formula; case; theory; quadrupole coupling eQVzz/h of ⁷³Ge [MHz]; field-gradient asymmetry η; net spin on the atom (in its Voronoi cell) [electrons]; net s spin on the atom (in its PAW sphere) [electrons]; net p spin on the atom (in its PAW sphere) [electrons]; net d spin on the atom (in its PAW sphere) [electrons]
argutite (GeO2); oxygen–germanium divacancy, charge -1, spin 1/2, about Cs symmetry, nucleus: Ge with 6 O at 1.74 to 1.96 Å, 1.91 Å from the atom with the most spin; hybrid DFT (HSE06); 36.2; 0.30; -0.008; -0.004; -0.009; -0.001